Compound, Case, Theory, Remark, Result
ZrO2 in space group Pca2₁ (No. 29), "on a (011) polar-phase template at -3% epitaxial strain, each phase in its own minimum-energy orientation", PBEsol, not checked against measurements, calculated energy gap 3.9 eV
bare Ge(100) surface with buckled (asymmetric) dimers ordered p(2×2), "reaction TiCl3* → TiCl2* + Cl* (further dissociation; following TiCl4 → TiCl3* + Cl*; the grafted Ti is bonded to two Ge of the surface), 1.28 nm² supercell", r²SCAN+rVV10, not checked against measurements; a spin crossing wasn't calculated, activation energy Ea 1.38 eV